Relaxed structures from a DFT study of Y on Al's site in Al2SbAs (P-4m2)

They can include metastable forms and reference structures, such as a clean host or a free molecule. Learned potentials proposed many of the starting structures, and made any amorphous part.

A periodic cell (Al23As12Sb12Y, charge +1, net moment 1 μB), relaxed in HSE06 with forces of up to 0.16 eV/Å left:
48
Lattice="-4.1789 -8.3578 -5.9181 4.1789 -8.3578 5.9181 -8.3578 4.1789 5.9181" pbc="T T T"
As -6.578 -6.303 -2.831
Al -2.196 -12.516 -1.694
Al -6.331 -8.404 -1.56
Al -2.053 -8.404 -1.544
Al -6.371 -4.198 -1.54
Al -2.005 -4.178 -1.511
Sb -4.187 -4.182 -0.058
Sb -4.188 -8.359 -0.033
Sb -8.41 -4.159 0.061
Al -4.196 -10.451 1.546
Al -4.145 -6.259 1.528
Al -8.346 -6.273 1.592
Al -0.001 -6.276 1.619
Al -8.237 -2.085 1.626
Al -4.143 -2.1 1.565
Al -0.001 -1.984 1.586
Al -0.002 -10.427 1.75
Y 0 -14.204 1.86
As -6.267 -10.456 2.934
As -2.096 -6.288 2.947
As -10.459 -6.226 2.921
As -6.214 -6.243 2.894
As -2.079 -2.096 2.947
As -2.142 -10.481 2.978
As 2.108 -10.47 3.013
As 2.086 -6.297 2.962
As -6.176 -2.095 2.975
As -10.147 -2.111 3.136
Al -6.157 -8.338 4.217
Al -6.273 -12.524 4.324
Al -2.105 -8.366 4.324
Al -6.214 -4.196 4.304
Al -2.083 -4.189 4.3
Al -6.253 -0.002 4.332
Al 2.066 -8.35 4.358
Sb -8.353 -7.981 5.609
Sb -8.361 -12.405 5.908
Sb -4.18 -8.371 5.935
Sb -0.032 -8.361 5.922
Sb -8.305 -4.249 5.926
Sb -4.159 -4.186 5.917
Sb -0.012 -4.198 5.912
Sb -8.3 0.035 5.981
Sb -4.201 -0.021 5.966
Al -4.217 -6.267 7.497
Al -0.151 -6.277 7.508
Al -4.195 -2.109 7.513
As -2.184 -6.267 8.903

A periodic cell (Al23As12Sb12Y), relaxed in HSE06 with forces of up to 0.16 eV/Å left:
48
Lattice="-4.1789 -8.3578 -5.9181 4.1789 -8.3578 5.9181 -8.3578 4.1789 5.9181" pbc="T T T"
Y -4.171 -6.247 -4.073
As -6.619 -6.276 -2.821
Al -2.119 -12.519 -1.647
Al -6.348 -8.385 -1.565
Al -6.364 -4.161 -1.572
Al -2 -8.373 -1.532
Al -2.011 -4.147 -1.529
Sb -4.183 -8.343 -0.052
Sb -4.191 -4.187 -0.058
Sb -8.4 -4.15 0.049
Al -4.199 -10.447 1.536
Al -4.17 -6.26 1.549
Al -0.015 -10.486 1.586
Al -8.342 -6.261 1.601
Al 0.004 -6.265 1.594
Al -8.222 -2.064 1.611
Al -4.132 -2.098 1.554
Al 0.039 -2.039 1.589
As -6.263 -10.451 2.928
As -2.124 -10.465 2.924
As 2.059 -10.485 2.946
As -6.235 -6.257 2.933
As -2.096 -6.269 2.932
As -2.065 -2.079 2.935
As 2.075 -6.279 2.962
As -10.43 -6.229 2.959
As -6.163 -2.094 2.966
As -10.104 -2.078 3.15
Al -6.25 -12.546 4.279
Al -6.236 -8.352 4.271
Al -2.104 -8.368 4.279
Al 2.047 -8.386 4.277
Al -6.245 -4.186 4.318
Al -2.094 -4.175 4.287
Al -6.256 -0.001 4.323
Sb -8.358 -8.277 5.776
Sb -4.17 -8.364 5.9
Sb -0.024 -8.372 5.884
Sb -4.164 -4.183 5.911
Sb -0.014 -4.189 5.885
Sb -8.296 -4.197 5.972
Sb -8.305 0.026 5.976
Sb -4.207 -0.02 5.975
Al -4.232 -6.276 7.489
Al -0.149 -6.283 7.465
Al -4.202 -2.115 7.525
As -2.171 -6.286 8.862
Sb -4.192 -4.237 11.709

A periodic cell (Al23As12Sb12Y, charge -1, net moment 1 μB), relaxed in HSE06:
48
Lattice="-4.1789 -8.3578 -5.9181 4.1789 -8.3578 5.9181 -8.3578 4.1789 5.9181" pbc="T T T"
Y -4.18 -6.247 -3.922
As -6.663 -6.277 -2.795
Al -2.092 -12.524 -1.656
Al -6.334 -8.395 -1.584
Al -6.35 -4.149 -1.595
Al -1.998 -8.377 -1.549
Al -2.011 -4.141 -1.541
Sb -4.177 -8.335 -0.056
Sb -4.188 -4.191 -0.061
Sb -8.399 -4.146 0.032
Sb 0.05 -4.131 0.073
Al -4.2 -10.441 1.535
Al -0.009 -10.549 1.566
Al -8.344 -6.26 1.59
Al -4.172 -6.259 1.556
Al 0.01 -6.268 1.584
Al -8.23 -2.063 1.599
Al -4.127 -2.103 1.555
Al 0.048 -1.984 1.574
As -6.269 -10.451 2.923
As -2.117 -10.456 2.912
As 2.053 -10.486 2.944
As -6.243 -6.255 2.933
As -2.089 -6.269 2.929
As -2.054 -2.087 2.926
As 2.074 -6.284 2.962
As -10.424 -6.229 2.955
As -6.167 -2.09 2.956
As -10.073 -2.076 3.17
Al -6.277 -12.541 4.283
Al -6.261 -8.355 4.272
Al -2.102 -8.367 4.268
Al 2.072 -8.389 4.273
Al -6.257 -4.18 4.314
Al -2.087 -4.176 4.278
Al -6.264 0 4.32
Sb -8.36 -8.391 5.812
Sb -4.176 -8.36 5.89
Sb -0.016 -8.377 5.877
Sb -4.165 -4.182 5.903
Sb -0.001 -4.185 5.878
Sb -8.302 -4.222 5.986
Sb -4.202 -0.025 5.964
Al -4.242 -6.274 7.489
Al -0.154 -6.282 7.456
Al -4.21 -2.115 7.524
As -2.179 -6.283 8.856
Sb -4.197 -4.133 11.746

A periodic cell (Al23As12Sb12Y, charge -2), relaxed in HSE06 with forces of up to 0.15 eV/Å left:
48
Lattice="-4.1789 -8.3578 -5.9181 4.1789 -8.3578 5.9181 -8.3578 4.1789 5.9181" pbc="T T T"
Y -4.197 -6.261 -3.803
As -6.707 -6.276 -2.76
Al -2.052 -12.528 -1.644
Al -6.307 -8.408 -1.603
Al -1.982 -8.376 -1.557
Al -6.32 -4.133 -1.614
Al -1.996 -4.135 -1.537
Sb -4.16 -8.332 -0.055
Sb -4.174 -4.194 -0.051
Sb -8.378 -4.148 0.023
Al -4.188 -10.433 1.543
Al 0.007 -10.582 1.566
Al -8.332 -6.263 1.585
Al -4.161 -6.263 1.57
Al 0.032 -6.268 1.588
Al -8.223 -2.066 1.592
Al -4.113 -2.107 1.565
Al 0.07 -1.955 1.579
As -6.263 -10.449 2.924
As -2.098 -10.44 2.912
As -6.239 -6.256 2.939
As -2.069 -6.27 2.934
As -2.033 -2.102 2.928
As 2.061 -10.482 2.955
As 2.088 -6.287 2.975
As -10.404 -6.234 2.963
As -6.162 -2.091 2.958
As -10.042 -2.069 3.186
Al -6.279 -12.535 4.292
Al -6.271 -8.357 4.28
Al -2.092 -8.362 4.269
Al 2.106 -8.388 4.288
Al -6.254 -4.179 4.317
Al -2.072 -4.182 4.276
Al -6.253 0 4.322
Sb -8.357 -12.434 5.866
Sb -8.344 -8.463 5.858
Sb -4.172 -8.354 5.892
Sb -0.001 -8.381 5.88
Sb -4.153 -4.179 5.905
Sb 0.018 -4.176 5.879
Sb -8.294 -4.234 6.001
Sb -4.179 -0.029 5.956
Sb -8.293 0.058 6.006
Al -4.239 -6.269 7.498
Al -0.155 -6.279 7.45
Al -4.205 -2.112 7.529
As -2.175 -6.278 8.862

A periodic cell (Al23As12Sb12Y, charge +2), relaxed in DD-RSH-CAM with forces of up to 0.10 eV/Å left:
48
Lattice="-4.1789 -8.3578 -5.9181 4.1789 -8.3578 5.9181 -8.3578 4.1789 5.9181" pbc="T T T"
As -6.437 -6.325 -2.915
Al -2.217 -12.463 -1.699
Al -2.125 -8.446 -1.672
Al -6.27 -8.429 -1.626
Al -6.331 -4.259 -1.557
Al -2.022 -4.24 -1.556
Sb -4.165 -8.399 -0.053
Sb -4.163 -4.194 -0.069
Sb 0.029 -16.615 0.041
Sb -8.397 -4.174 0.016
Al -8.326 -6.294 1.532
Al -4.096 -6.289 1.478
Al -0.027 -2.093 1.523
Y 0.023 -14.071 1.638
Al -4.219 -10.451 1.567
Al -8.248 -2.121 1.612
Al -4.127 -2.127 1.556
Al 0.03 -6.337 1.714
Al -0.008 -10.419 2.014
As -10.473 -6.267 2.811
As -6.172 -6.261 2.81
As -6.177 -2.109 2.94
As -2.061 -2.147 2.921
As -6.292 -10.436 2.967
As -2.089 -6.343 2.955
As -10.237 -2.146 3.035
As -2.201 -10.478 3.05
Al -6.154 -8.285 4.208
Al -6.127 -4.228 4.213
Al -6.289 -12.532 4.317
Al -2.049 -4.218 4.29
Al -6.215 -0.027 4.295
Al -2.127 -8.376 4.383
Al 2.109 -8.336 4.409
Sb -8.362 -7.511 5.561
Sb -8.3 -4.516 5.754
Sb -0.017 -8.371 5.933
Sb -4.134 -4.196 5.905
Sb -0.002 -4.215 5.944
Sb -8.291 -0.126 5.918
Sb -4.149 -0.04 5.907
Sb -4.217 -8.373 5.97
Al -4.189 -6.259 7.507
Al -0.102 -6.301 7.535
Al -4.168 -2.105 7.488
As -2.154 -6.273 8.902
As -6.214 -2.115 8.913
As -6.184 -6.271 8.993

A periodic cell (Al23As12Sb12Y, charge +1, net moment 1 μB), relaxed in DD-RSH-CAM with forces of up to 0.11 eV/Å left:
48
Lattice="-4.1789 -8.3578 -5.9181 4.1789 -8.3578 5.9181 -8.3578 4.1789 5.9181" pbc="T T T"
As -6.63 -6.355 -2.872
Al -2.185 -12.535 -1.682
Al -6.35 -8.439 -1.59
Al -6.426 -4.239 -1.574
Al -2.029 -8.407 -1.54
Al -1.956 -4.193 -1.517
Sb -4.198 -8.365 -0.066
Sb -4.195 -4.218 -0.122
Sb -0.011 -16.388 0.13
Sb -8.433 -4.162 0.065
Al -4.208 -10.462 1.523
Al -4.155 -6.272 1.509
Al -4.133 -2.118 1.518
Al -8.338 -6.28 1.601
Al 0.013 -6.266 1.623
Al -8.199 -2.075 1.61
Al 0.026 -1.914 1.597
Al 0.01 -10.441 1.699
Y -0.002 -14.032 2.118
As -6.264 -10.458 2.927
As -2.144 -10.522 2.934
As -2.1 -6.306 2.917
As -10.436 -6.237 2.942
As -6.212 -6.241 2.896
As -2.076 -2.121 2.908
As 2.095 -10.468 3.031
As 2.089 -6.307 2.974
As -6.145 -2.088 2.958
As -10.094 -2.134 3.124
Al -6.151 -8.342 4.206
Al -2.107 -8.396 4.278
Al -6.209 -4.183 4.293
Al -2.098 -4.208 4.269
Al -6.244 0.012 4.316
Al -6.345 -12.484 4.372
Al 2.116 -8.334 4.408
Sb -8.336 -8.133 5.637
Sb -4.166 -8.362 5.921
Sb -0.041 -8.364 5.895
Sb -8.288 -4.228 5.935
Sb -4.154 -4.189 5.914
Sb -0.033 -4.214 5.892
Sb -4.197 -0.031 5.969
Sb -8.273 0.076 6.005
Al -4.239 -6.265 7.508
Al -0.216 -6.284 7.497
Al -4.197 -2.118 7.525
As -2.221 -6.232 8.927

A periodic cell (Al23As12Sb12Y), relaxed in DD-RSH-CAM with forces of up to 0.14 eV/Å left:
48
Lattice="-4.1789 -8.3578 -5.9181 4.1789 -8.3578 5.9181 -8.3578 4.1789 5.9181" pbc="T T T"
Y -4.172 -6.246 -4.069
As -6.623 -6.276 -2.822
Al -2.12 -12.519 -1.648
Al -6.348 -8.385 -1.566
Al -6.365 -4.161 -1.574
Al -2 -8.373 -1.532
Al -2.011 -4.147 -1.53
Sb -4.183 -8.342 -0.053
Sb -4.192 -4.188 -0.06
Sb -8.4 -4.15 0.05
Al -4.199 -10.446 1.536
Al -4.17 -6.26 1.549
Al -0.016 -10.49 1.588
Al -8.341 -6.261 1.602
Al 0.004 -6.265 1.595
Al -8.22 -2.064 1.611
Al -4.13 -2.099 1.554
Al 0.04 -2.035 1.59
As -6.264 -10.451 2.928
As -2.125 -10.465 2.924
As 2.058 -10.485 2.947
As -6.234 -6.258 2.933
As -2.096 -6.269 2.932
As -2.064 -2.079 2.935
As 2.074 -6.28 2.963
As -10.429 -6.228 2.959
As -6.161 -2.094 2.966
As -10.101 -2.078 3.15
Al -6.249 -12.546 4.277
Al -6.234 -8.352 4.27
Al -2.104 -8.368 4.277
Al 2.047 -8.386 4.276
Al -6.246 -4.186 4.317
Al -2.093 -4.175 4.286
Al -6.256 -0.001 4.322
Sb -8.358 -8.282 5.777
Sb -4.17 -8.364 5.9
Sb -0.024 -8.373 5.884
Sb -4.164 -4.182 5.911
Sb -0.014 -4.189 5.885
Sb -8.296 -4.199 5.974
Sb -8.305 0.028 5.977
Sb -4.207 -0.02 5.975
Al -4.234 -6.276 7.49
Al -0.152 -6.283 7.464
Al -4.203 -2.116 7.526
As -2.172 -6.286 8.862
Sb -4.191 -4.23 11.71

A periodic cell (Al23As12Sb12Y, charge -1, net moment 1 μB), relaxed in DD-RSH-CAM:
48
Lattice="-4.1789 -8.3578 -5.9181 4.1789 -8.3578 5.9181 -8.3578 4.1789 5.9181" pbc="T T T"
Y -4.182 -6.246 -3.922
As -6.666 -6.277 -2.795
Al -2.093 -12.524 -1.657
Al -6.335 -8.395 -1.585
Al -6.352 -4.148 -1.596
Al -1.997 -8.378 -1.549
Al -2.01 -4.14 -1.541
Sb -4.178 -8.334 -0.058
Sb -4.189 -4.192 -0.063
Sb -8.4 -4.146 0.034
Sb 0.051 -4.13 0.074
Al -4.201 -10.44 1.535
Al -0.009 -10.551 1.567
Al -8.343 -6.26 1.591
Al -4.172 -6.259 1.556
Al 0.01 -6.268 1.586
Al -8.228 -2.063 1.599
Al -4.126 -2.104 1.555
Al 0.049 -1.981 1.575
As -6.269 -10.451 2.922
As -2.117 -10.456 2.911
As 2.052 -10.487 2.944
As -6.242 -6.256 2.933
As -2.089 -6.269 2.929
As -2.053 -2.087 2.926
As 2.074 -6.285 2.963
As -10.424 -6.229 2.955
As -6.165 -2.091 2.956
As -10.072 -2.076 3.17
Al -6.275 -12.54 4.281
Al -6.26 -8.355 4.271
Al -2.102 -8.367 4.267
Al 2.071 -8.389 4.273
Al -6.258 -4.181 4.312
Al -2.087 -4.176 4.277
Al -6.263 0 4.318
Sb -8.36 -8.397 5.814
Sb -4.175 -8.36 5.89
Sb -0.017 -8.377 5.877
Sb -4.165 -4.181 5.903
Sb -0.001 -4.184 5.878
Sb -8.301 -4.223 5.988
Sb -4.202 -0.025 5.965
Al -4.243 -6.274 7.489
Al -0.157 -6.282 7.455
Al -4.21 -2.116 7.525
As -2.18 -6.282 8.856
Sb -4.195 -4.126 11.748

A periodic cell (Al23As12Sb12Y, charge -2), relaxed in DD-RSH-CAM with forces of up to 0.19 eV/Å left:
48
Lattice="-4.1789 -8.3578 -5.9181 4.1789 -8.3578 5.9181 -8.3578 4.1789 5.9181" pbc="T T T"
Y -4.197 -6.262 -3.799
As -6.712 -6.275 -2.759
Al -2.052 -12.528 -1.644
Al -6.309 -8.409 -1.604
Al -1.98 -8.377 -1.557
Al -6.322 -4.132 -1.615
Al -1.995 -4.134 -1.537
Sb -4.161 -8.33 -0.058
Sb -4.175 -4.195 -0.054
Sb -8.379 -4.148 0.024
Al -4.188 -10.433 1.542
Al 0.007 -10.585 1.566
Al -8.331 -6.263 1.586
Al -4.161 -6.263 1.569
Al 0.032 -6.268 1.589
Al -8.22 -2.065 1.592
Al -4.112 -2.107 1.564
Al 0.071 -1.952 1.578
As -6.263 -10.448 2.924
As -2.098 -10.439 2.911
As -6.239 -6.256 2.94
As -2.07 -6.27 2.933
As -2.032 -2.102 2.927
As 2.06 -10.482 2.956
As 2.088 -6.287 2.977
As -10.404 -6.234 2.963
As -6.16 -2.091 2.958
As -10.039 -2.069 3.186
Al -6.278 -12.534 4.29
Al -6.271 -8.358 4.28
Al -2.092 -8.362 4.268
Al 2.106 -8.389 4.288
Al -6.254 -4.179 4.316
Al -2.071 -4.182 4.276
Al -6.252 0 4.32
Sb -8.356 -12.424 5.869
Sb -8.344 -8.473 5.862
Sb -4.172 -8.353 5.891
Sb -0.001 -8.382 5.88
Sb -4.154 -4.179 5.904
Sb 0.019 -4.176 5.879
Sb -8.293 -4.234 6.003
Sb -4.18 -0.029 5.957
Sb -8.29 0.059 6.008
Al -0.159 -6.279 7.449
Al -4.24 -6.269 7.498
Al -4.205 -2.112 7.529
As -2.177 -6.278 8.863
